[a mean-field microkinetic model on r²SCAN+rVV10//rev-vdW-DF2 (worse than guessing on published processes)] thermal ALD of NiAl on Al-terminated NiAl(100) from Ni(tmeda)Cl2, then Al(CH3)2Cl, then H2, doses: 10 Pa for 2 s then 100 Pa for 10 s then 100 Pa for 10 s, with 5 s purges, tmeda: tetramethylethylenediamine (remark: this model missed its lab check; growth from the precursor alone may be false; the precursor already loosens a ligand as it lands; the model has no sink for the precursor's carbon, so any that stays limits growth; the precursor may be bound too weakly, as this method favours another spin; saturation is unsure, as dense layers rebuild the surface; the cycles deposit an excess of the co-reactant's metal, off the film's composition, with solid C favoured; the amount may depend on the film's assumed reach; the co-reactant alone keeps depositing its own metal): net Al growth per cycle (400 °C) = 92 atoms/nm², net Ni growth per cycle (400 °C) = 15 atoms/nm²
[a mean-field microkinetic model on rev-vdW-DF2 (worse than guessing on published processes)] thermal ALD of Ni2Al3 on Al-terminated Ni2Al3(10-11) from Ni(dmap)2, then Al(N(CH3)2)3, then H2, doses: 10 Pa for 2 s then 100 Pa for 10 s then 100 Pa for 10 s, with 5 s purges, dmap: 1-dimethylamino-2-propoxide (remark: this model missed its lab check; growth from the precursor alone may be false; the precursor already loosens a ligand as it lands; the model has no sink for the precursor's carbon, so any that stays limits growth; saturation is unsure, as dense layers rebuild the surface; no growth of Ni2Al3, with solid Al2O3 favoured; that may be false, as this functional puts deposition too far uphill): net Al growth per cycle (100 °C) = 0.00 atoms/nm², net Ni growth per cycle (100 °C) = 0.00 atoms/nm²
[a mean-field microkinetic model on optB88-vdW//rev-vdW-DF2 (worse than guessing on published processes)] thermal ALD of RuAl on Al-terminated RuAl(100) from Ru(tmm)(CO)3, then Al(CH3CH(CH2)CH3)3, doses: 10 Pa for 2 s then 100 Pa for 10 s, with 5 s purges, tmm: trimethylenemethane (remark: this model missed its lab check; growth from the precursor alone may be false; the model has no sink for the precursor's carbon, so any that stays limits growth; no growth of RuAl, with solid Al2O3 favoured; that may be false, as this functional puts deposition too far uphill; the co-reactant alone keeps depositing its own metal; not yet steady): net Al growth per cycle (200 °C) = 0.084 atoms/nm²
[a mean-field microkinetic model on optB88-vdW//rev-vdW-DF2 (worse than guessing on published processes)] thermal ALD of CuAl2 on Al/Cu-terminated θ-CuAl2(101) from [Cu(iPr-amd)]2, then Al(CH3)3, doses: 10 Pa for 2 s then 100 Pa for 10 s, with 5 s purges, iPr-amd: N,N'-diisopropylacetamidinate (remark: this model missed its lab check; growth from the precursor alone may be false; the precursor already loosens a ligand as it lands; the model has no sink for the precursor's carbon, so any that stays limits growth; saturation is unsure, as dense layers rebuild the surface; no growth of CuAl2, with solid C favoured; that may be false, as this functional puts deposition too far uphill): net Al growth per cycle (100 °C) = 0.00 atoms/nm², net Cu growth per cycle (100 °C) = 0.033 atoms/nm², net Al growth per cycle (200 °C) = 0.00 atoms/nm², net Cu growth per cycle (200 °C) = 0.099 atoms/nm²